{"compound": "Nb5Ru6Pd", "space_group": "Immm", "method": "r²SCAN", "N_4d(E_F) of Nb in states/(eV·Nb atom)": 0.80, "N_4d(E_F) of Ru in states/(eV·Ru atom)": 0.57, "N_4d(E_F) of Pd in states/(eV·Pd atom)": 0.29}